Simulation summary

compound, case, theory, remark, "O K-edge XANES onset shift (same atom, with defect minus without) [eV]", O K-edge XAS centroid shift vs. the same atom in the defect-free structure [eV]
a-InGaZnO (In:Ga:Zn = 2:1:1), "O atom (neighbours Zn at 1.89 Å (which has 4 O), Zn at 1.96 Å (4 O), In at 2.09 Å (5 O), Zn at 2.19 Å (5 O); 2.5 Å from the defect) at an O vacancy (charge +2; the missing O was bonded to 3 In and 1 Zn; nearest metals In at 2.1 Å, In at 2.4 Å, Zn at 2.5 Å, In at 2.8 Å and Zn at 3.1 Å)", r2SCAN with a full core hole, such values missed their lab check; a learned potential made the glass; includes a lasting rearrangement of the glass, -0.29, 0.28